{"compound": "SrAlBr6", "space_group": "Fm-3m", "method": "r2SCAN", "formation energy [eV per atom]": -1.43}
{"compound": "CsHgAlF6", "space_group": "P312, #149", "method": "PBEsol", "formation energy [eV per atom]": -2.71}
{"compound": "MnCoSn", "space_group": "Cmcm, #63", "method": "r2SCAN", "formation energy [eV per atom]": -0.03}
{"compound": "MgCdHg2Te4", "space_group": "I-4m2, #119", "method": "r2SCAN", "formation energy [eV per atom]": -0.35}